First-principles data

low-density a-InGaZnO4 (ρ = 5.24 g/cm³), O atom (bonded to 2 In and 1 Zn; 3.39 Å from the defect) at interstitial H (charge +1; as a hydroxyl; nearest metals Zn at 2.6 Å, Zn at 2.6 Å, In at 2.8 Å, In at 2.9 Å and Ga at 3.2 Å) by HSE06 on r2SCAN geometries (remark: such values missed their lab check; a learned potential made the glass) → ¹⁷O C_Q 5.54 MHz